Simulation summary

- O/Nb(110) at +2% strain: PET-MAD (a learned potential) energy of adsorption of oxygen at 1/4 ML surface coverage -5.91 eV, differential adsorption energy of oxygen on going from 1/4 to 1/2 monolayer -5.76 eV, adsorption energy E_ads of the O added between 1/2 and 1 ML -5.24 eV, ω⊥ of adsorbed O at θ = 1/4 ML 475 cm^-1
- oxygen on a monolayer of Pt on Pd on Pt(111) at +1% strain: BEEF-vdW (Quantum ESPRESSO) energy of adsorption of oxygen at 1/4 ML surface coverage -1.18 eV, differential adsorption energy of oxygen on going from 1/4 to 1/2 monolayer -0.647 eV, change in work function at a coverage of 1/4 monolayer 0.20 eV, ω⊥ of adsorbed O at θ = 1/4 ML 402 cm^-1
- O/Pd(111) at +1.5% strain: BEEF-vdW (VASP) energy of adsorption of oxygen at 1/4 ML surface coverage -1.19 eV, change in work function at a coverage of 1/4 monolayer 0.63 eV
- O_ads on Ag/Pt(111) capped with one monolayer of Al: PET-MAD (a learned potential) energy of adsorption of oxygen at 1/4 ML surface coverage -5.36 eV, differential adsorption energy of oxygen on going from 1/4 to 1/2 monolayer -5.75 eV, adsorption energy E_ads of the O added between 1/2 and 1 ML -6.41 eV, ω⊥ of adsorbed O at θ = 1/4 ML 420 cm^-1
- O/Al(1 ML)/Ag(111) (ε = +2%): PET-MAD (a learned potential) energy of adsorption of oxygen at 1/4 ML surface coverage -5.27 eV, differential adsorption energy of oxygen on going from 1/4 to 1/2 monolayer -5.90 eV, adsorption energy E_ads of the O added between 1/2 and 1 ML -6.75 eV, ω⊥ of adsorbed O at θ = 1/4 ML 370 cm^-1
- O_ads on Ru(0001) covered with one monolayer of Tc: BEEF-vdW (Quantum ESPRESSO) energy of adsorption of oxygen at 1/4 ML surface coverage -3.44 eV, differential adsorption energy of oxygen on going from 1/4 to 1/2 monolayer -3.19 eV, change in work function at a coverage of 1/4 monolayer 0.16 eV
- O on Ni/Cu/Ni(111) (ε = +7%): the mean of r2SCAN and BEEF-vdW energy of adsorption of oxygen at 1/4 ML surface coverage -2.91 eV, differential adsorption energy of oxygen on going from 1/4 to 1/2 monolayer -2.16 eV, adsorption energy E_ads of the O added between 1/2 and 1 ML -0.69 eV, change in work function at a coverage of 1/4 monolayer 0.67 eV, ω⊥ of adsorbed O at θ = 1/4 ML 425 cm^-1, energy of interchanging the first and second layers of the O-covered surface 0.36 eV per atom
- O_ads on Pd(111) covered with one monolayer of Re: r2SCAN (VASP, four layers) energy of adsorption of oxygen at 1/4 ML surface coverage -3.74 eV, differential adsorption energy of oxygen on going from 1/4 to 1/2 monolayer -3.51 eV, adsorption energy E_ads of the O added between 1/2 and 1 ML -3.16 eV, change in work function at a coverage of 1/4 monolayer -0.26 eV, ω⊥ of adsorbed O at θ = 1/4 ML 506 cm^-1
- oxygen on Ag(111) at +1% strain: the mean of r2SCAN and BEEF-vdW energy of adsorption of oxygen at 1/4 ML surface coverage -0.398 eV, differential adsorption energy of oxygen on going from 1/4 to 1/2 monolayer 0.54 eV, adsorption energy E_ads of the O added between 1/2 and 1 ML 1.56 eV, change in work function at a coverage of 1/4 monolayer 1.17 eV, ω⊥ of adsorbed O at θ = 1/4 ML 355 cm^-1, energy of interchanging the first and second layers of the O-covered surface 0.00 eV per atom
- oxygen on a monolayer of Ir on Ir on Os(0001) at +1% strain: PET-MAD (a learned potential) energy of adsorption of oxygen at 1/4 ML surface coverage -2.96 eV, differential adsorption energy of oxygen on going from 1/4 to 1/2 monolayer -2.54 eV, adsorption energy E_ads of the O added between 1/2 and 1 ML -1.40 eV, ω⊥ of adsorbed O at θ = 1/4 ML 449 cm^-1
- O on Th–Pb–Th(111): PET-MAD (a learned potential) energy of adsorption of oxygen at 1/4 ML surface coverage -6.92 eV, differential adsorption energy of oxygen on going from 1/4 to 1/2 monolayer -6.57 eV, adsorption energy E_ads of the O added between 1/2 and 1 ML -6.64 eV, ω⊥ of adsorbed O at θ = 1/4 ML 405 cm^-1
- O on Al/Pt/Al(111) (ε = +5%): PET-MAD (a learned potential) energy of adsorption of oxygen at 1/4 ML surface coverage -5.49 eV, differential adsorption energy of oxygen on going from 1/4 to 1/2 monolayer -5.89 eV, adsorption energy E_ads of the O added between 1/2 and 1 ML -7.01 eV, ω⊥ of adsorbed O at θ = 1/4 ML 347 cm^-1
- O_ads on Rh(111) covered with one monolayer of Cu: PET-MAD (a learned potential) energy of adsorption of oxygen at 1/4 ML surface coverage -2.91 eV, differential adsorption energy of oxygen on going from 1/4 to 1/2 monolayer -1.88 eV, adsorption energy E_ads of the O added between 1/2 and 1 ML -0.32 eV, ω⊥ of adsorbed O at θ = 1/4 ML 400 cm^-1
- oxygen on a monolayer of Pt on Rh on Ir(111): PET-MAD (a learned potential) energy of adsorption of oxygen at 1/4 ML surface coverage -1.58 eV, differential adsorption energy of oxygen on going from 1/4 to 1/2 monolayer -0.974 eV, adsorption energy E_ads of the O added between 1/2 and 1 ML 0.28 eV, ω⊥ of adsorbed O at θ = 1/4 ML 441 cm^-1
- oxygen on a monolayer of Pt on Ru(0001) at +2% strain: PET-MAD (a learned potential) energy of adsorption of oxygen at 1/4 ML surface coverage -1.61 eV, differential adsorption energy of oxygen on going from 1/4 to 1/2 monolayer -1.05 eV, adsorption energy E_ads of the O added between 1/2 and 1 ML 0.0369 eV, ω⊥ of adsorbed O at θ = 1/4 ML 407 cm^-1
- O/Ni(111) at -4.5% strain: the mean of r2SCAN and BEEF-vdW energy of adsorption of oxygen at 1/4 ML surface coverage -2.14 eV, differential adsorption energy of oxygen on going from 1/4 to 1/2 monolayer -0.812 eV, adsorption energy E_ads of the O added between 1/2 and 1 ML 0.939 eV, change in work function at a coverage of 1/4 monolayer 0.98 eV, energy of interchanging the first and second layers of the O-covered surface 0.00 eV per atom